DFT results

DFT (r2SCAN) run on TiMnCoPt in Pmmm, orthorhombic (remark: doubtful: it relaxed to a cell whose proportions differ from the given one's by over 8%) finished: volume = 13.9 Å³/atom
CHGNet 0.3.0 (machine-learned potential) run on NaBa3Ta2O9 in P-3m1 finished: volume = 15.2 Å³/atom
MEAM (force field) run on FePd in Pm-3m, cubic (remark: not the ground state) finished: volume = 13.1 Å³/atom
DFT (r2SCAN) run on Ba3La6CoCu2 in P-31m finished: volume = 39.0 Å³/atom